Computed values

CuSnO$_2$ in C2/m (biaxial ε$_∥$ = -1.5%, (010) plane) was studied in rVV10, where its calculated band gap equals 0.2 eV. Within HISS, Sc$_4$SnSe$_3$ in Cmmm is found to have a calculated band gap of 0.0 eV. Within N12, Sr$_2$PdAl in R3m (remark: without LO-TO splitting) is found to have a highest zone-center phonon frequency of 291 cm-1. Within GGA-PBEsol, W$_3$Mo$_4$ in Fmm2 is found to have a volume of 16 Å³/atom. Within GGA-PBEsol, CeNiPb in P6$_3$/mmc is found to have a formation energy of -0.3 eV/atom. LuSc$_3$C$_3$ in Cc was studied in GGA-PBEsol, where its volume equals 14 Å³/atom. IrCuZnGa in I-4m2 was studied in PET-OMat-S (machine-learned potential) (remark: without LO-TO splitting), where its highest zone-center phonon frequency equals 197 cm-1. Within BEEF-vdW, Ga$_7$As$_6$Sb in R3m is found to have a volume of 25 Å³/atom. SrGa$_2$P$_2$ in P6$_3$/mmc was studied in TM, where its formation energy equals -0.7 eV/atom. Within r²SCAN, VFe in P4/mmm (remark: doubtful) is found to have a density of states within about 0.2 eV of the Fermi level of 0.859 states/eV per atom, a mean Fermi velocity of 3.683 10⁵ m/s, a spin polarisation near the Fermi level of 24.14 % and a largest spin moment on one atom of 2.494 μB. Experimentally, VFe (CsCl type, ordered, Pm-3m) has an ordered moment of 1.14 μB (for Fe, approximate, derived from sublattice moments of 80% ordered sample). Within r2SCAN+rVV10, Ir$_4$BSi in C2/m is found to have a density of states within about 0.2 eV of the Fermi level of 0.541 states/eV per atom. Within GGA-PBEsol, GeIn2Te4 in I-4 is found to have a hole mass (harmonic mean over directions) of 0.543 m_e. bismuth niobate in I4$_1$/a was studied in HSE06, where its calculated band gap equals 4.1 eV. Experimentally, BiNbO4 (phase not stated) has a band gap of 3.5 eV. C7H12Cl6N6O6 in C2 was studied in r2SCAN0, where its calculated smallest direct gap equals 6.519 eV. Within GGA-PBEsol, RuNi$_6$Pd$_2$ in Immm (remark: doubtful) is found to have a net magnetic moment of 0.6 μB/atom. rhombohedral molybdenum disulfide ([1$\bar{1}$00]–[0001] shear strain: +4.5%) was studied in PBEsol+DMFT, where its largest lasting moment of a d shell in the paramagnet equals 0.000 μB and its largest instantaneous moment of a d shell equals 1.719 μB.